At the r²SCAN+rVV10 level, Y4Bi2PTe (P2/m) shows a states at the Fermi level of 0.27 per eV per atom. At the r²SCAN level, V3Co (Pm-3n) shows a states at the Fermi level of 0.50 per eV per atom. According to r²SCAN, Ca3Mg2Al9 (Immm, #71) has a states at the Fermi level of 0.37 per eV per atom. According to r²SCAN, YAg2Ga2 (I4/mmm, #139) has a states at the Fermi level of 0.45 per eV per atom. According to r²SCAN, Pd3Cu2Zn (P-3m1, #164) has a states at the Fermi level of 0.20 per eV per atom. According to r²SCAN, Sc6NiIn2 (P-62m, #189) has a states at the Fermi level of 0.67 per eV per atom. At the r²SCAN+rVV10 level, Ba3ZnGa (Cmcm, #63) shows a states at the Fermi level of 0.61 per eV per atom. At the r²SCAN+rVV10 level, CsCuPaS4 (P2_1/m, #11) shows a states at the Fermi level of 0.12 per eV per atom. According to r²SCAN+rVV10, K2Np2PuSe6 (C2/m, #12) has a states at the Fermi level of 0.25 per eV per atom. According to r²SCAN, TiV5C3 (C2/m, #12) has a states at the Fermi level of 0.56 per eV per atom. At the r²SCAN level, Ag3BrF5 (C2/m, #12) shows a states at the Fermi level of 0.25 per eV per atom. At the r²SCAN+rVV10 level, GeVSe3 (P2_1/m, #11) shows a states at the Fermi level of 0.084 per eV per atom.